First-principles data

formula  system  functional  remark  result
H-terminated Si(100)-(2×1) (one H per dimer atom)  band of the symmetric C-H stretch of CH3 bonded to Al (2 modes per cell) at the reacting site after the step Si-H* + AlMe3 → Si-AlMe2* + CH4, cell covering 1.2 square nanometres  rev-vdW-DF2  the product may have lower forms  bond length averaged over the stretching bonds 1.105 Å
α-cristobalite SiO2(101) with 4.9 single silanols per nm²  band of the antisymmetric C-H stretch of CH3 bonded to N (the higher in wavenumber of 2 such; 2 modes per cell) at the reacting site after the step O-H* + SiMe2(NMe2)2 → O-SiMe2(NMe2)* + HNMe2, 1.6 nm² cell  rev-vdW-DF2  the product may have lower forms  bond length averaged over the stretching bonds 1.100 Å
β-Si3N4(0001) with 6.0 NH2 and 6.0 NH per nm²  band of the N-C stretch of CH3 bonded to N (mixed with the skeletal bend at N bonded to two C and Hf; the highest in wavenumber of 3 such; one mode per cell) at the reacting site after the step N-H* + Hf(NEtMe)4 → N-Hf(NEtMe)3* + HNEtMe, 1.5 nm² cell  GGA-PBEsol  the product may have lower forms  bond length averaged over the stretching bonds 1.446 Å
Ge(100)-(2×1), with one H on each dimer atom  band of the symmetric C-H stretch of CH3 bonded to C (3 modes per cell) at the reacting site after the step Ge-H* + Hf(NEtMe)4 → Ge-Hf(NEtMe)3* + HNEtMe, 1.3 nm² cell  r²SCAN+rVV10  the product may have lower forms  bond length averaged over the stretching bonds 1.093 Å; longitudinal Cartesian force constant between the bonded atoms 29.7 eV/Å²
hydroxylated α-Al₂O₃(0001) (15.3 bridging OH/nm²)  band of the antisymmetric Si-H stretch of SiH3 bonded to O (2 modes per cell) at the reacting site after the step O-H* + SiH3(NSi2H6) → O-SiH3* + disilazane, cell covering 1.4 square nanometres  r²SCAN+rVV10  the product may have lower forms  bond length averaged over the stretching bonds 1.488 Å; longitudinal Cartesian force constant between the bonded atoms 15.8 eV/Å²
hydroxylated (1̄11) face of monoclinic-phase HfO₂ with singly coordinated OH at 2.3 nm⁻² and bridging OH at 2.3 nm⁻²  band of the symmetric W-F stretch of F bonded to W (mixed with the bend of OH bonded to two Hf; one mode per cell) at the reacting site after the step O-H* + WF6 → O-WF5* + HF, cell covering 1.3 square nanometres  GGA-PBEsol  the product may have lower forms  bond length averaged over the stretching bonds 1.852 Å